DFT results

We ran revPBE on NaCl-type HfC and found that its density of states within about 0.4 eV of the Fermi energy is 0.145 states/eV per atom.

We ran RPBE on trigonal NbSi2C3 (P3m1, trigonal) and found that its density of states within about 0.4 eV of the Fermi energy is 0.360 states/eV per atom.

When the neutral C vacancy in trigonal Ge2SiC (P3m1, trigonal) (36-atom cell) is calculated with SCAN, the density of states within about 0.4 eV of the Fermi energy is 0.146 states/eV per atom.

We ran r²SCAN on FeB-type LaSi (Pnma) and found that its density of states within about 0.4 eV of the Fermi energy is 0.759 states/eV per atom.

When a neutral C-on-N antisite in HfWCN (P3m1) (36-atom cell) is calculated with RPBE, the density of states within about 0.4 eV of the Fermi energy is 0.395 states/eV per atom.

When tetragonal TaWC2 (P4/mmm, tetragonal) is calculated with LDA, the density of states within about 0.4 eV of the Fermi energy is 0.394 states/eV per atom and the maximum phonon frequency at Γ (simulation cell) is 653.0 1/cm.

We ran PBE on tetragonal Cu3Al (P4/mmm, tetragonal) and found that its density of states within about 0.4 eV of the Fermi energy is 0.310 states/eV per atom.

When ScNi2 (Fd-3m) is calculated with PBEsol, the density of states within about 0.4 eV of the Fermi energy is 0.803 states/eV per atom.